We ran r²SCAN with semicore states on a Zn atom (bonded to 4 O at 1.93 to 2.07 Å) (the lower in coupling of 2 such) in underdense amorphous InGaZnO<sub>4</sub> of density 5.53 g/cm³ (defect-free, quenched sample 7) (remark: such values missed their lab check; a learned potential made the glass) and found that its ⁶⁷Zn quadrupolar coupling constant C_Q is 19.7 MHz.

When a Zn atom (bonded to 5 O at 1.98 to 2.47 Å) in amorphous In-Zn oxide (In:Zn = 1:3) (defect-free, quenched sample 3) is calculated with r²SCAN (remark: such values missed their lab check; a learned potential made the glass), the ⁶⁷Zn quadrupolar coupling constant C_Q is 17.7 MHz and the asymmetry parameter η of the electric field gradient tensor is 0.24.

When a Zn atom (bonded to 4 O; 3.99 Å from the defect) at an O vacancy holding one H (charge +1; as H on metal; the missing O was bonded to 1 Ga and 3 Zn; nearest metals Zn at 1.7 Å, Zn at 1.9 Å, Zn at 2.2 Å, Ga at 2.9 Å and Zn at 2.9 Å) in amorphous oxide with a metal composition of In:Ga:Zn = 1:3:6 is calculated with r²SCAN (remark: such values missed their lab check; a learned potential made the glass), the ⁶⁷Zn quadrupolar coupling constant C_Q is -17.8 MHz and the asymmetry parameter η of the electric field gradient tensor is 0.30.

When a Zn atom (bonded to 4 O; 2.90 Å from the defect) at interstitial H (charge -1; as H on metal; nearest metals Zn at 1.6 Å, Zn at 1.9 Å, Zn at 2.6 Å, Zn at 2.8 Å and Zn at 2.9 Å) in amorphous In-Ga-Zn oxide (In:Ga:Zn = 1:1:4) is calculated with HSE06 on r²SCAN geometries (remark: such values missed their lab check; a learned potential made the glass; usually not the lowest form at this charge; includes a lasting rearrangement of the glass), the ⁶⁷Zn quadrupolar coupling constant C_Q is 23.2 MHz.

We ran r²SCAN on a Zn atom (bonded to 5 O at 1.94 to 2.15 Å) in a-Ga-Zn-O (cation ratio Ga:Zn = 1:2) (defect-free, quenched sample 2) (remark: such values missed their lab check; a learned potential made the glass) and found that its ⁶⁷Zn quadrupolar coupling constant C_Q is -15.7 MHz and its asymmetry parameter η of the electric field gradient tensor is 0.55.

When a Zn atom (bonded to 4 O; 3.94 Å from the defect) at an O vacancy holding two H (charge 0; as two H on metals; the missing O was bonded to 1 In, 1 Ga and 2 Zn; nearest metals Ga at 1.9 Å, Zn at 2.1 Å, Zn at 2.1 Å, In at 2.4 Å and Zn at 3.3 Å) in amorphous oxide with a metal composition of In:Ga:Zn = 2:1:3 is calculated with LAK on r²SCAN geometries (remark: such values missed their lab check; a learned potential made the glass), the ⁶⁷Zn quadrupolar coupling constant C_Q is 29.3 MHz.

When a Zn atom (bonded to 4 O; to 5 O without the defect; 2.49 Å from the defect) at an O vacancy (charge +2; the missing O was bonded to 1 In, 1 Ga and 2 Zn; nearest metals In at 2.3 Å, Zn at 2.4 Å, Zn at 2.5 Å, Ga at 3.1 Å and Zn at 3.2 Å) in amorphous oxide with a metal composition of In:Ga:Zn = 4:1:1 is calculated with r²SCAN (remark: such values missed their lab check; a learned potential made the glass; includes a lasting rearrangement of the glass), the ⁶⁷Zn quadrupolar coupling constant C_Q is -18.3 MHz and the asymmetry parameter η of the electric field gradient tensor is 0.73.